First-principles data

* Cs2TlWCl6 (Fm-3m): DFT-HSE06 calculated VBM–CBM gap 3.19 eV
* Co3Cr4O24P6 (P-1): r²SCAN+U shifted to the HSE06 gap n(589 nm) at 51° from the a axis 1.82, refractive index at 589 nm at 33° to the c axis 1.86, 589 nm refractive index along an indicatrix axis inclined at 7° to b 1.87